- zincblende HfC, (110) slab, 10.7 Å slab: GGA-PBE calculated lowest direct bandgap 0.369 eV
- MgSiO$_3$ (C2/m, no. 12), $\mathrm{Cl_{O}}$ defect (site 3 of 3), 1 in every 18 substituted: GGA-PBEsol a 12.57 angstrom, length of lattice vector b 2.972 angstrom, c lattice constant 5.661 angstrom, average distance from the dopant site to its nearest neighbor 2.228 angstrom, atomic volume change ΔΩ/Ω$_0$ 3.727 %